Simulation summary

Compound & Space group & System & Method & Remark & Result & experiment \\
\hline
TlZnPO$_{4}$ & P2$_{1}$ & - & DFT-r2SCAN & - & formation energy -2.00 eV/atom & - \\
(10$\bar{1}$2)-oriented YHf$_{2}$B$_{6}$ surface & P6/mmm & - & DFT-PBEsol & - & work function 3.77 eV & - \\
BaCdOTe & P6$_{3}$mc & - & HSE06+D3 & - & theoretical least direct gap 2.65 eV; theoretical band gap with spin-orbit coupling 2.37 eV; density 6.07 g/cm³; energy above competing phases -47 meV/atom & - \\
Zr$_{5}$TiN$_{6}$ & C2/m & element: Zr & r2SCAN, with a core hole & - & mean Zr 3d5/2 binding energy with a core hole 179.76 eV; range of the Zr 3d5/2 binding energies over the sites 0.01 eV & - \\
Mn$_{6}$Ga$_{2}$N & P4/mmm & - & DFT-r2SCAN & - & formation energy -0.29 eV/atom & - \\
InTi$_{3}$N$_{2}$ & P6$_{3}$/mmc & - & DFT-r2SCAN & - & elongation of the equilibrium shape 1.21; flatness of the equilibrium shape 1; share of the equilibrium shape on its main form of face 40 %; mean surface energy of the equilibrium shape 1.72 J/m²; formation energy of a 5 nm particle -1.276 eV per atom; sphericity of the equilibrium shape 0.93 & - \\
BiMn2O5 & Pbam & - & DFT-r2SCAN & - & theoretical band gap 1.63 eV & band gap = 1.2 eV (approximate value) \\
La$_{16}$Pd$_{15}$SnSb$_{32}$ & I$\bar{4}$2m & element: Sn & r2SCAN+rVV10, calibrated & - & isomer shift of ¹¹⁹Sn 1.73 mm/s & - \\
CsSbO$_{2}$ & C2/c & - & HSE06 with spin-orbit coupling & - & theoretical band gap 3.41 eV & - \\
Mn3Al10 & P63/mmc & - & DFT-r2SCAN & - & root-mean-square Fermi velocity 2.80 10⁵ m/s & - \\
(110)-oriented c-BN surface & - & - & DFT-r2SCAN & - & ionization potential 6.08 eV & - \\
Ti3GeC2 & P63/mmc & - & r2SCAN+rVV10 & - & volume 12.2 Å³/atom & - \\
MgAu$_{2}$O$_{4}$ & I4$_{1}$/amd & - & r2SCAN+U+rVV10 & - & magnetic moment 0.00 μB/atom & - \\
arsenopyrite-type OsAsS & - & neutral As vacancy & r2SCAN+rVV10 & - & change of the net moment by a vacancy 0.98 μB & - \\
(110)-oriented NiPdGe$_{2}$ surface & Pmc2$_{1}$ & NM calculation & DFT-r2SCAN & - & work function 4.71 eV & - \\
Mg$_{3}$HgTe$_{4}$ & P$\bar{4}$3m & - & DFT-HSE06 & - & theoretical least direct gap 1.99 eV & - \\
(112)-oriented Nb$_{4}$CoSi surface & P4/mcc & NM calculation & DFT-PBEsol & - & surface energy 2.70 J/m2 & - \\
Ni3Pt2 & P-1 & - & DFT-r2SCAN & - & energy of the cheapest swap of two unlike atoms -0.13 eV & - \\
rhombohedral Bi$_{2}$Se$_{3}$ & R$\bar{3}$m & - & optB86b-vdW & - & density 7.50 g/cm³; energy above competing phases -69 meV/atom & density = 7.51 g/cm³ (tetradymite) \\
(20$\bar{2}$1)-oriented Ni$_{3}$GaSn$_{2}$ surface & P6/mmm & NM calculation & DFT-r2SCAN & - & work function 4.65 eV & - \\
B1 BaO & - & - & DFT-r2SCAN & - & energy of a vacancy of O in a face 5.68 eV & - \\
CaCd$_{3}$O$_{4}$ & Cmmm & - & DFT-r2SCAN & - & bulk modulus 140 GPa & - \\
Fe$_{4}$Al$_{3}$ & I4/mmm & - & DFT-r2SCAN & - & bulk modulus 142 GPa & - \\
(001)-oriented La$_{5}$IrSe$_{4}$ surface & I4/m & - & DFT-r2SCAN & - & work function 2.80 eV & - \\
hexagonal NaS₄Sc₃ & P6₃/mmc & - & DFT-r2SCAN & - & formation energy -2.05 eV/atom & - \\
Sc$_{5}$Zr$_{3}$N$_{8}$ & R$\bar{3}$m & Cl interstitial defect & DFT-r2SCAN & with one N atom pushed out of its site & volume that one added Cl atom takes up 24.5 Å³ & - \\
In$_{3}$GaP$_{4}$ & P$\bar{4}$3m & Zn-on-Ga substitution & the study of a defect (r2SCAN, against HSE06's band edges) & - & defect's formation energy in mid-gap, under the growth that favours it 0.06 eV & - \\
In$_{8}$As$_{7}$P & F$\bar{4}$3m & - & DFT-HSE06 & - & theoretical band gap with spin-orbit coupling 0.42 eV & - \\
MgBeSn$_{2}$As$_{4}$ & I$\bar{4}$ & H interstitial defect & r2SCAN+rVV10, against HSE06's band edges & - & defect's deepest level, from the nearer band edge 0.35 eV; defect's donor level, below the conduction-band bottom 0.35 eV; defect's acceptor level, above the valence-band top 0.91 eV; formation energy of interstitial H⁺ at the valence-band top 1.04 eV & - \\
Cu$_{2}$CdSnS$_{4}$ & I$\bar{4}$ & - & derived from HSE06, and from the study of doping limits (r2SCAN, against HSE06's band edges) & - & span between the two doping limits 0.54 eV & - \\
VNi$_{6}$Ge & P4/mmm & - & DFT-r2SCAN & - & volume 10.9 Å³/atom & - \\
Cu$_{2}$CdGeTe$_{2}$Se$_{2}$ & C2 & - & DFT-r2SCAN & - & formation energy -0.32 eV/atom & - \\